trigonal Mg$_2$(CN$_2$)Cl$_2$ (P$\bar{3}$m1, trigonal) by r²SCAN -> density 2.36 g/cm³, energy above competing phases 38 meV/atom, cohesive energy 4.64 eV/atom
monoclinic NdIrGe$_3$H (Cm, monoclinic) by r²SCAN -> density 8.94 g/cm³, states at Fermi level 0.221 per eV per atom
HgUO4 (Cmmm) by r2SCAN+rVV10 -> density 9.21 g/cm³, energy above competing phases -2 meV/atom, cohesive energy 5.34 eV/atom
hexagonal sodium niobium telluride (NaNbTe2) (No. 194) by r2SCAN+rVV10 -> density 6.15 g/cm³, energy above competing phases -1 meV/atom, cohesive energy 3.99 eV/atom
tetragonal Pd$_4$Tl (I4/m, tetragonal) by r²SCAN -> density 12.94 g/cm³, energy above competing phases -2 meV/atom, cohesive energy 3.90 eV/atom, states at Fermi level 0.40 per eV per atom
cubic cesium hexafluorosilicate (Cs$_2$SiF$_6$) (Fm$\bar{3}$m, cubic) by r²SCAN -> density 3.86 g/cm³, energy above competing phases -87 meV/atom, cohesive energy 4.69 eV/atom
cubic CrGa$_4$ (Im$\bar{3}$m, cubic) by r2SCAN+rVV10 -> density 6.32 g/cm³, energy above competing phases -50 meV/atom, cohesive energy 3.28 eV/atom, states at Fermi level 0.08 per eV per atom
rhombohedral thorium nitride fluoride (ThNF) (R$\bar{3}$m, rhombohedral) by r2SCAN+rVV10 -> density 9.44 g/cm³, energy above competing phases -117 meV/atom, cohesive energy 7.19 eV/atom
rhombohedral Ca$_2$PI (R$\bar{3}$m, rhombohedral) by r2SCAN+rVV10 -> density 3.38 g/cm³, cohesive energy 4.00 eV/atom
monoclinic LiNiF$_4$ (C2/m, monoclinic) by r²SCAN -> density 3.90 g/cm³, energy above competing phases 3 meV/atom, cohesive energy 4.02 eV/atom
rhombohedral calcium zirconium sulfide (CaZrS$_3$) (R$\bar{3}$, rhombohedral) by r²SCAN -> density 3.15 g/cm³, energy above competing phases 29 meV/atom, cohesive energy 5.36 eV/atom
Ac (Fm-3m), no spin by r²SCAN -> density 8.15 g/cm³, cohesive energy 3.52 eV/atom, states at Fermi level 1.912 per eV per atom [measured: Ac (fcc, Fm-3m): density = 10.07 g/cm³ (298 K, X-ray)]
tetragonal Gd$_2$RuPd (P4/mmm, tetragonal) by r²SCAN -> density 10.35 g/cm³, energy above competing phases 36 meV/atom, cohesive energy 5.16 eV/atom, states at Fermi level 0.36 per eV per atom
ScO(OH) (Pmn21) by r2SCAN+rVV10 -> density 3.45 g/cm³, cohesive energy 5.92 eV/atom [measured: ScO(OH) (orthorhombic, Cmcm): density = 3020 kg/m³]
orthorhombic Tl$_2$PdSe$_2$ (Pbam, orthorhombic) by HSE06+D3 -> density 9.15 g/cm³
trigonal Na$_3$InCl$_6$ (P$\bar{3}$1c, trigonal) by r2SCAN+rVV10 -> density 2.65 g/cm³, energy above competing phases -5 meV/atom, cohesive energy 3.27 eV/atom
tetragonal Sc$_2$MgZrSb$_4$ (I4/mmm, tetragonal) by r²SCAN -> density 5.60 g/cm³, energy above competing phases 68 meV/atom, cohesive energy 4.02 eV/atom, states at Fermi level 0.17 per eV per atom
tetragonal Ta$_6$Bi (P4/nmm, tetragonal) by r2SCAN+rVV10 -> density 15.56 g/cm³, energy above competing phases 22 meV/atom, cohesive energy 7.49 eV/atom, states at Fermi level 0.94 per eV per atom
monoclinic K$_2$Na$_2$WO$_5$ (C2/c, monoclinic) by r²SCAN -> density 3.93 g/cm³, energy above competing phases 19 meV/atom, cohesive energy 4.74 eV/atom
orthorhombic CaNiSi (Pnma, orthorhombic) by r²SCAN -> density 4.15 g/cm³, energy above competing phases 84 meV/atom, cohesive energy 4.31 eV/atom, states at Fermi level 0.58 per eV per atom
hexagonal HoCuPb (P6$_3$mc, hexagonal) by r²SCAN -> density 10.98 g/cm³, energy above competing phases 28 meV/atom, states at Fermi level 0.12 per eV per atom
layered perovskite LiLaTiO$_4$ by r2SCAN+rVV10 -> density 5.03 g/cm³, cohesive energy 6.53 eV/atom
hexagonal strontium aluminate (P6$_3$22, hexagonal) by r²SCAN -> density 3.49 g/cm³, energy above competing phases 44 meV/atom, cohesive energy 6.18 eV/atom
KYTe2 (R-3m) by r2SCAN+rVV10 -> density 4.54 g/cm³, energy above competing phases -161 meV/atom, cohesive energy 4.22 eV/atom
orthorhombic thallium(III) chloride (TlCl$_3$) (Cmcm, orthorhombic) by r2SCAN+rVV10 -> density 5.06 g/cm³, energy above competing phases 78 meV/atom, cohesive energy 2.43 eV/atom [measured: TlCl3 (C2/m): density = 4.7 g/cm³ (298 K), cohesive energy = 2.23 eV per atom (heats of formation)]
CrB-type ZrAl by r²SCAN -> density 5.00 g/cm³, energy above competing phases 21 meV/atom, cohesive energy 5.16 eV/atom, states at Fermi level 0.58 per eV per atom [measured: density = 5.022 g/cm³ (X-ray density)]
Ba2SiSe4 (P21/m) by r2SCAN+rVV10 -> density 4.89 g/cm³, energy above competing phases -83 meV/atom, cohesive energy 4.59 eV/atom [measured: density = 4.9 g/cm³ (monoclinic, calculated from X-ray cell)]
cubic AcRh$_3$B (Pm$\bar{3}$m, cubic) by r2SCAN+rVV10 -> density 11.38 g/cm³, energy above competing phases -26 meV/atom, cohesive energy 6.17 eV/atom, states at Fermi level 0.54 per eV per atom
rhombohedral Ti$_2$CCl$_2$ (R$\bar{3}$m, rhombohedral) by r2SCAN+rVV10 -> density 3.84 g/cm³, energy above competing phases -107 meV/atom, cohesive energy 5.70 eV/atom, states at Fermi level 0.31 per eV per atom
V-phase Ti$_4$Ni$_4$Si$_7$ by r²SCAN -> density 5.39 g/cm³, energy above competing phases -12 meV/atom, cohesive energy 5.39 eV/atom, states at Fermi level 0.51 per eV per atom
Hf2Br7 (P-1), no spin by vdW-DF-cx -> density 5.49 g/cm³
monoclinic MoSbAs (C2/m, monoclinic) by r²SCAN -> density 8.52 g/cm³, energy above competing phases 64 meV/atom, cohesive energy 3.82 eV/atom, states at Fermi level 0.21 per eV per atom